Simulation summary

1. an In vacancy near the interface of Al2O3 on In-terminated InP(001), 0.2 Å into the InP from interface 1, the upper cation-terminated (001) face of InP against Al2O3, at a site bonded to 3 O + 2 P: TASK (remark: one site in one model; the defect moves or rebonds away from this site; includes a wider rearrangement of the stack; not converged with the cell's size; the same calculation in HSE06 missed its lab check) E(+1/-3) − E_V, with E_V of InP 1.02 eV